According to WC, cubic AgCuCoSn [F-43m] (at 5 GPa) (remark: doubtful) has a largest atomic spin magnetic moment of 0.289 μB.